## tetragonal NiPd₄AlP [P4/mmm]
DFT (r2SCAN) results
R(450 nm): 56 %
R(550 nm): 63 %
R(633 nm): 67 %
R(650 nm): 68 %

## rhombohedral Au₂In₃Sn [R3m]
DFT (r2SCAN) results
R(450 nm): 76 %
R(550 nm): 77 %
R(633 nm): 73 %
R(650 nm): 72 %

## trigonal ScTiIrO₆ [P-31c]
hybrid DFT (HSE06) results
computed VBM–CBM gap: 1.12 eV

## MgPdZn [Cmcm]
DFT (r2SCAN) results
mean atoms-in-molecules (AIM) basin volume for Mg: 5.6 Å³
mean atoms-in-molecules (AIM) basin volume for Pd: 24.6 Å³
mean atoms-in-molecules (AIM) basin volume for Zn: 15.5 Å³